{"compound": "Si", "method": "HSE06", "calculated E_g [eV]": 1.21, "observed": "band gap = 1.12 eV (cubic, 298 K)"}
{"compound": "Ga4TeSe3", "space_group": "P3m1", "system": "+1% biaxial strain in the (0001) plane, other dimensions held", "method": "HSE06@PBE", "calculated E_g [eV]": 0.88}
{"compound": "Hg2CdTe3", "space_group": "C2", "system": "+1.5% uniaxial strain along [100], other dimensions held", "method": "HSE06@PBE", "calculated E_g [eV]": 0.83}
{"compound": "In3GaTe4", "space_group": "P3m1", "system": "-2% biaxial strain in the (0001) plane", "method": "PBE+D3(BJ)", "calculated E_g [eV]": 0.44}